{"formula": "trigonal ordered Ge0.25Si0.75", "sg": "P3m1, #156", "case": "arsenic incorporated on the germanium sublattice (As(Ge)) (next to 1 Ge and 3 Si), 1 of 9 replaced", "xc": "SevenNet-l3i5 (machine-learned potential)", "substitutional energy [eV]": 0.21}
{"formula": "SrHfC3N6", "sg": "R3", "case": "La substituting for Sr, 1 in 4", "xc": "PBEsol", "substitutional energy [eV]": 0.95}